Task: estimate the the RPA on formation and cohesion (on r²SCAN's orbitals) result for Mg5I2O12 (R-3, No. 148).
Answer: formation energy by the RPA -1.80 eV per atom and cohesive energy by the RPA 3.83 eV per atom

Task: estimate the r2SCAN meta-GGA result for LaAuRuO4 (Pmc21, No. 26).
Answer: net magnetic moment 0.00 μB/atom

Q: What does r²SCAN+rVV10 give for Si2Bi2Se (P21/m, No. 11)?
A: The density is 6.58 g/cm³, the energy above competing phases is 180 meV/atom, the cohesive energy is 3.46 eV/atom and the states at Fermi level is 0.13 per eV per atom.

Task: estimate the HSE06 hybrid DFT result for K6CaPbSc4S12 (P-1, No. 2).
Answer: volume 24.0 Å³/atom